First-principles data

Boltzmann equation in r2SCAN+U gives AgCoF6 [P-1, no. 2] (temperature: 550) an average phonon linewidth-to-frequency ratio at 550 K from the Boltzmann transport equation with r2SCAN+U of 7.80 % and a coherence fraction κC/κL at 550 K (r2SCAN+U, BTE) of 21.06 %.